- bare Cu(111), reaction F* + H* → HF (ligand's removal by adsorbed hydrogen; following HF → F* + H*), 0.88 nm² cell: r2SCAN+rVV10 R(H-F) in the transition-state geometry, new bond 1.32 angstrom, length of the shortest of 3 scissile H–Cu bonds in the TS geometry 1.86 angstrom, TS bond length r(H–Cu), longest of 3 bonds broken in the reaction 3.21 angstrom, length of the shortest of 3 scissile F–Cu bonds in the TS geometry 2.32 angstrom, TS bond length r(F–Cu), longest of 3 bonds broken in the reaction 3.52 angstrom, minimum possible magnitude of the imaginary frequency at the saddle point 1197 cm⁻¹
- wurtzite AlN with Zn on 8.33% of the cation sites and Si on 8.33% of the cation sites, (0001) film at +2% biaxial strain, one quasi-random Al40Zn4Si4N48 cell, uniform polarization reversal through the layered hexagonal structure: DFT (PBEsol) (remark: not checked against measurements) barrier height for polarization switching 278.6 meV per formula unit, energy of the polarization-reversed state with respect to the starting state, for a fixed dopant arrangement 0.7 meV per formula unit, c-axis spontaneous polarization, half the polarization change on switching 126.0 μC/cm²
- O interstitial in amorphous In-Ga-Zn-O (In:Ga:Zn = 3:2:1), charge -2, as an oxide ion, with O bonded to Ga at 1.91 Å, In at 2.11 Å, In at 2.18 Å: r2SCAN meta-GGA (remark: a learned potential made the glass) wavenumber of the highest harmonic normal mode of the defect in a frozen host 541 cm⁻¹, Bader charge of that O -1.32 e
- α-cristobalite SiO2(101) with 4.9 single silanols per nm², C atom (in C4H11NSi; bonded to 2 H and N) of the adsorbed product of the step O-SiMe2(NMe2)* + H → O-SiMe2(NMeCH2)* + H2 (earlier: SiMe2(NMe2)2 binds at O-H and loses NMe2 as HNMe2), coverage 0.61 per nm²: r2SCAN ΔSCF on r2SCAN+rVV10 geometries (remark: not checked against measurements; the product may have lower forms; about the mean of a spin-split line) C 1s XPS chemical shift vs. C bonded to 3 H and one N in gas-phase BDMADMS -0.42 eV, ΔBE_initial(C 1s) vs. C bonded to 3 H and N in SiMe2(NMe2)2(g) 0.60 eV, C 1s core-level shift due to final-state relaxation (reference: carbon attached to 3 H and one N in an isolated SiMe2(NMe2)2 molecule) -1.02 eV
- gas-phase dissociation TaCl3(NEtMe)⁻ → TaCl3 + NEtMe⁻: ωB97M-V//ωB97X-D3(BJ) (remark: not checked against measurements; a ground state's spin is unsure; spin-contaminated) dissociation energy at 0 K 4.29 eV
- unsupported (100) nanosheet comprising 6 cationic layers of antipolar Pbca-HfO₂, each surface loses 1 O per 26 Å² cell and gains 2 F per O lost, hkl referred to a 10.0 × 5.2 × 5.0 Å cell: HSE06 on r2SCAN+rVV10 geometries (remark: this method missed its lab check; the k-mesh can miss a band edge) ionization energy (IE) from the bulk VBM to the mean vacuum level of the two faces 10.06 eV
- PtAl2 (Fm-3m), H migration by the interstitial mechanism, no tunneling: r2SCAN + harmonic transition-state theory (remark: not checked against measurements; the saddle has a very soft mode, so its vibrations are rough) ratio of the diffusion coefficient of deuterium to that of hydrogen at 100 °C 0.66, ratio of the diffusion coefficient of deuterium to that of hydrogen at 400 °C 0.69, ratio of the diffusion coefficient of deuterium to that of hydrogen at 800 °C 0.70
- the gas-phase dissociative electron attachment e⁻ + SbOF3 → SbF3⁻ + O: CCSD(T)//ωB97X-D3(BJ) (remark: not checked against measurements) thermochemical reaction threshold ΔE(0 K) 1.23 eV
- the gas-phase dissociative ionization e⁻ + LaMeCl2 → LaMeCl + Cl⁺ + 2 e⁻: r2SCAN-D4//ωB97X-D3(BJ) (remark: not checked against measurements) thermochemical reaction threshold ΔE(0 K) 18.28 eV
- WCl₆ on clean NiAl(110), molecular adsorption, coverage 1.08 nm⁻²: r2SCAN+rVV10 (remark: partly dissociated, with a bond stretched by over 18%; at best metastable, as a reacted form is lower in r2SCAN+rVV10) net Bader charge of the adsorbate -2.09 e, change in surface work function due to the adsorbate 0.75 eV, absolute net spin population of the adsorbate from Hirshfeld analysis 0.73 μ_B
- bond scission HCOOH(a) → HCOO(a) + H(a) on Mo(110) with an ethylbenzene adlayer of 1.7 molecules/nm², 1.75 nm² cell, PhEt: ethylbenzene: rev-vdW-DF2 (remark: this method missed its lab check on clean surfaces' barriers; the search may have missed a lower arrangement of the layer; the clean surface's cell may differ in width) change in apparent activation energy relative to the clean surface, both measured from the gas phase -0.05 eV
- zinc blende AlN with In on 8.33% of the cation sites, stress-free, one quasi-random Al44In4N48 cell: DFT-LDA (remark: not checked against measurements) energy above the wurtzite phase 44.7 meV per formula unit
- product complex of the gas-phase protolysis Ru(C2H5)Cp(CO)2 + HCl → Ru(C2H5)Cl(CO)2 + CpH, 2S+1 = 1: ωB97X-D3(BJ) d(H–C) for the bond formed by the reaction 1.10 angstrom, Mayer bond order of the H–C bond formed in the reaction 0.91
- reaction SnH₂(OH)(g) + e⁻ → SnH(OH)(g) + H⁻(g): PBE0-D3(BJ)//ωB97X-D3(BJ) (remark: not checked against measurements) thermochemical reaction threshold ΔE(0 K) 0.92 eV
- otherwise clean silicon(001)-2×1 with one antimony atom in the nearest like top site not bonded to the site, reaction Cl* + H* → HCl(g) (recombinative desorption) at the two atoms of one dimer (Si-Cl and Si-H), A = 2.36 nm² per surface cell: r2SCAN+rVV10 (remark: not checked against measurements) reaction energy with products at infinite separation 2.98 eV, reaction energy ΔE before by-product desorption, products adsorbed 2.66 eV, desorption energy E_des (gaseous product) 0.31 eV
- C on O's site in a stack of amorphous Al2O3 between TaN(001) electrodes with 4.8 more O per nm², 2.1 Å from the electrode's outer plane at interface 1, at a site bonded to 2 Al + 1 Ta, 8.0×10¹³ per cm²: r2SCAN meta-GGA (remark: one site in one model) Bader charge transfer from defect to electrode, in electrons gained by the electrode -0.27, minimum bond length at the C atom (C–Ta bond) 1.82 angstrom, q_B(C), the net Bader charge -1.83 e
- the gas-phase dissociation CF3CHFCHF2 → CHF2CHCF3 + F, parent molecule: 1,1,1,2,3,3-hexafluoropropane: ωB97M-V//ωB97X-D3(BJ) (remark: not checked against measurements) bond dissociation energy at 0 K 4.70 eV
- BN (F-43m), N on B's site, charge +2, atom: N with 4 N at 1.52 Å, part of the defect: PBEsol ΔSCF on r2SCAN geometries (remark: such values missed their lab check; less sure, as charge may have moved towards the hole) N 1s XPS chemical shift relative to the defect-free host 7.93 eV
- wurtzite GaN (P63mc), Pd on Ga's site, net spin 2 μB at charge -1 and 1 μB at charge -2: HSE06 + one-dimensional multiphonon theory (remark: other routes probably dominate; such values missed their lab check badly, and real capture can be far faster) σ_n(T = 300 K) for direct multiphonon capture of an electron at a defect of charge -1 9.3e-21 cm², σ_n(T = 150 K) for direct multiphonon capture of an electron at a defect of charge -1 2.3e-21 cm², σ_n(T = 450 K) for direct multiphonon capture of an electron at a defect of charge -1 1.8e-20 cm², nonradiative electron capture coefficient at room temperature, direct multiphonon emission, for a center initially in charge state -1 2.4e-13 cm³/s, thermal activation energy of σ_n near 300 K, electron capture at q = -1 0.05 eV
- gaseous BiOCl, name: chlorooxobismuth: ωB97X-D3(BJ) bismuth–oxygen distance 1.871 angstrom, bismuth–chlorine distance 2.435 angstrom, Cl–Bi–O valence angle 103 deg
- a single Mo adatom on Rh(110): transition-state theory on PBEsol (remark: the same calculation in r2SCAN+rVV10 missed its lab check on barriers; the adatom is metastable, as it's lower once it enters or rearranges the surface) single-path hopping rate in the second most favorable direction at 25 °C 2.5e-22 s⁻¹, single-path hopping rate in the second most favorable direction at 100 °C 1.6e-15 s⁻¹, single-path hopping rate in the second most favorable direction at 250 °C 8.7e-08 s⁻¹, single-path hopping rate in the second most favorable direction at 400 °C 0.0017 s⁻¹
- B(ads) on tetragonal MoSi₂(112), Si-terminated: RPBE//rev-vdW-DF2 (remark: the same calculation in rev-vdW-DF2 missed its lab check; the surface itself rearranges; an adsorbed atom has sunk below the surface) E_f (vs. BH₃(g), H₂(g)) -0.34 eV
- bare Ru(0001) surface, C atom (in C8H10O2Ru; bonded to O and Ru, and to 3 Ru of the surface; one of 2 alike) of the adsorbed product of the step Ru(dmbd)(CO)3 → Ru(dmbd)(CO)2* + CO* (dmbd = 2,3-dimethylbutadiene), 0.99 nm⁻² coverage: r2SCAN ΔSCF on r2SCAN+rVV10 geometries (remark: its lab check passed, but had no case like this; the product may have lower forms) BE(C 1s) relative to the Fermi edge with single-line experimental calibration 285.18 eV
- NH₂/NH-terminated amorphous Si₃N₄ (4.3 NH₂/nm², 4.3 NH/nm²), isopropoxodimethylaluminium adsorbed, 1.16 nm² supercell, gas pressure 10 Pa: transition-state theory on rev-vdW-DF2//r2SCAN+rVV10 (remark: not checked against measurements; one patch of a glass that a learned potential made; the slab has a lower form) base-10 logarithm of the equilibrium fractional coverage of the intact adsorbate at 250 °C, without reactions -0.4
- O overlayer of adatoms on Al-terminated Al₃Ti(110), in-plane cell area 1.4 nm²: optB88-vdW//rev-vdW-DF2 (remark: not checked against measurements; the surface itself rearranges; lies above a mixture of thinner and denser layers in rev-vdW-DF2) integral formation energy per adsorbate at 8.6 nm⁻², referred to gaseous O₂ -4.43 eV, integral formation energy per adsorbate at 10.7 nm⁻², referred to gaseous O₂ -4.50 eV
- gaseous IrH(CO)⁺, cation of: carbonylhydridoiridium: ωB97M-V//ωB97X-D3(BJ) ground-state spin multiplicity (2S + 1) 2
- diamond (100) surface, initially bare with (2×1) symmetric dimers, with 11.9 × 10¹⁴ H atoms/cm² adsorbed, reaction 1/2 H2(g) → H(surface), surface area of 1.01 nm² per cell: RPBE//r2SCAN+rVV10 (remark: r2SCAN+rVV10 missed its lab check on metals; r2SCAN+rVV10's magnetism here may be an artefact) cumulative average reaction energy up to this coverage, starting from zero -1.81 eV, mean ΔE_rxn from 7.9 nm⁻² up to this coverage -1.73 eV
- polar orthorhombic (Pca21) HfO2 with Tm on 12.5% of the cation sites and compensating vacancies on 3.12% of the O sites, stress-free, one quasi-random Hf28Tm4O62 cell, single domain, axis 1 the long one and 3 along the polarization as counted from fluorite: DFT-LDA (remark: not checked against measurements) e33 -0.76 C/m², e31 0.35 C/m², e32 -0.96 C/m², e15 0.34 C/m², e24 0.80 C/m²
- the gas-phase dissociative ionization e⁻ + Ta(O)Me3 → TaMe3⁺ + O + 2 e⁻: ωB97M-V//ωB97X-D3(BJ) (remark: not checked against measurements) thermochemical reaction threshold ΔE(0 K) 14.76 eV
- sinoite (disilicon dinitride oxide), Nb-for-Si substitution, μ_i = μ_i(pure element) for every species: rev-vdW-DF2 with HSE06 band edges (remark: not checked against measurements) formation energy for E_F in the middle of the band gap 2.96 eV, ground-state defect charge for E_F − E_V = E_g/2 1 e
- the gas-phase reaction Sb(OtBu)3 + NH3 → Sb(NH2)(OtBu)2 + tBuOH: ωB97M-V//PBE0-D3(BJ) (remark: not checked against measurements; the barrier from the reactants' complex may be much higher) single-step enthalpy of the transition state relative to separated reactants at 298 K 55.8 kJ/mol, Δ‡G (one step, 298 K, 1 bar, from separated reactants) 103 kJ/mol, Δ‡G (one step, 500 K, 1 bar, from separated reactants) 135 kJ/mol, Δ‡G (one step, 700 K, 1 bar, from separated reactants) 167 kJ/mol
- wurtzite AlN with Ca on 12.5% of the cation sites and compensating vacancies on 4.17% of the N sites, stress-free, one quasi-random Al42Ca6N46 cell, single domain: DFT (PBEsol) (remark: not checked against measurements) elastic constant C11 275 GPa, elastic constant C12 116 GPa, elastic constant C13 101 GPa, elastic constant C33 256 GPa, elastic constant C44 89 GPa